Calculated properties

Compound  Symmetry  System  Functional  Remark  Result
RbMnSb  P4/nmm  (100) surface, 11.5 Å film  DFT-PBEsol  not the ground state  density of states N(E) averaged over approximately EF ± 0.2 eV 0.730 states/eV per atom; spin polarisation near the Fermi level -12.00 %; maximum spin magnetic moment on a single atom 3.758 μB
SnGeS2  Cm  (010) surface, 5.8 Å film  HSE06@PBE  -  theoretical minimum direct band gap 0.802 eV